First-principles data

Task: estimate the r2SCAN meta-GGA result for B_C + H near the 4H-SiC/SiO₂ interface (polar faces) (6.4 Å inside 4H-SiC from interface 1, SiO₂/4H-SiC on the (0001) Si face) (remark: one site in one model; not checked against measurements).
Answer: passivation energy (negative if exothermic) relative to molecular H₂, for EF at the 4H-SiC mid-gap 0.68 eV